elementary step AlClF2* → AlF2* + Cl* at the Al/Co-terminated (110) surface of CoAl
functional: harmonic transition-state theory on RPBE//rev-vdW-DF2
log10 of the forward rate constant in s⁻¹ (200 °C): 11.6
log10 of the forward rate constant in s⁻¹ (300 °C): 11.8
log10 of the forward rate constant in s⁻¹ (400 °C): 12.0
log10 of the backward rate constant in s⁻¹ (300 °C, per site at unit coverages): 10.2
log10 of the reaction probability per collision from the gas (300 °C): 0.0

layer of atomic O on the Rh(111) surface, θ_O = 5.3 atoms/nm²
functional: BEEF-vdW on rescaled rev-vdW-DF2 geometries
remark: the same calculation in rev-vdW-DF2 missed its lab check on pure metals
mean adsorption energy per O atom (O taken from gaseous H2O minus H2, negative if exothermic): 0.50 eV

Ru [P6_3/mmc, hexagonal], solute Mo on the (0001) surface, unreconstructed vicinal (01-19) surface, close-packed B steps (triangular microfacet) alternating with A steps, mean terrace width 10.5 Å, Mo substituting for a surface Ru atom at the terrace center, one Mo per 8.1 Å of step length
functional: r2SCAN+rVV10 on rescaled PBEsol geometries
magnetic moment of Mo: 0.0 μB

amorphous In-Ga-Zn oxide (In:Ga:Zn = 2:1:3), O atom (bonded to 3 In and 1 Zn at 2.00 to 2.46 Å), defect-free, quenched sample 1
functional: DFT (r2SCAN)
remark: such values missed their lab check; a learned potential made the glass
quadrupole coupling C_Q of ¹⁷O: 4.21 MHz
field-gradient asymmetry η: 0.17

breakdown of COH already adsorbed on Al-terminated Al3Ti(110) into OH* and adsorbed C
functional: r2SCAN+rVV10//rev-vdW-DF2
remark: the same calculation in rev-vdW-DF2 missed its lab check
activation barrier from the adsorbed reactant: 0.37 eV

w-GaN with Mg at 12.5% of the metal sites and charge-balancing vacancies at 4.17% of the N sites, σ = 0, Ga42Mg6N46 SQS (one configuration), lowest path found for P reversal of 48 f.u., no constraint on the path
functional: r2SCAN+rVV10
remark: not checked against measurements
switching barrier: 93.9 meV per formula unit

MgO [Fm-3m], recoiling O atom, bonded to 6 Mg, 184-atom cell at 0 K, kicked along [0.59 -0.85 -1], 46° from pointing at a bonded neighbour, on a line that passes 0.8 Å from the Mg atom 3.5 Å ahead
functional: r2SCAN molecular dynamics
remark: not checked against measurements
energy stored in the relaxed damage (after a recoil of 35.7 eV): 10.05 eV

solid Ga2(tmeda)(Me)6, molecular crystal, space group P21/c, 2 formula units per primitive cell
functional: rev-vdW-DF2
remark: this method missed its lab check on differences between like compounds
change in zero-point energy on sublimation: -5.1 kJ/mol

vacuum-separated HfO2 (001) slab containing 3 cation planes and constructed from the non-centrosymmetric orthorhombic structure (space group Pca2_1), [001] polar axis, 1×2 in-plane supercell, 1 extra O²⁻ on the positive surface and 1 missing from the negative surface per 52 Å²
functional: r2SCAN+rVV10
remark: not checked against measurements; it may have no barrier to the lower form; only metastable
change from the bulk in the spacing between cation layers 1 and 2 (counted from the polarization's positive face): 0.2 %
change from the bulk in the spacing between cation layers 2 and 3 (counted from the polarization's positive face): -1.4 %

TiCl4 adsorbed on AlN(10-10), with one NH2 on each top Al and one H on each top N, coverage 1.08 per nm², intact
functional: r2SCAN+rVV10
net Bader charge on the adsorbate: -0.24 e
vacuum level shift on adsorption: 2.01 eV

atomic H adlayer on Si/Ti-terminated Ti5Si3(0001), lateral cell area: 1.44 nm²
functional: harmonic free energies on r2SCAN+rVV10//rev-vdW-DF2
remark: not checked against measurements; rough, and ignores reactions
equilibrium coverage (200 °C, under 10 Pa of H2): 4.2 per nm²
equilibrium coverage (300 °C, under 10 Pa of H2): 4.2 per nm²
equilibrium coverage (400 °C, under 10 Pa of H2): 2.1 per nm²

coincidence interface of Rh(111) with bcc Ta(110), domain matching at 6:5 surface unit cells, 19.5° twist, Ta carrying strains of -0.4% and -2.4%
functional: DFT-PBEsol
remark: not checked against measurements; an idealized interface
work of cleaving inside the Rh, leaving its interfacial layer attached: 3.85 J/m²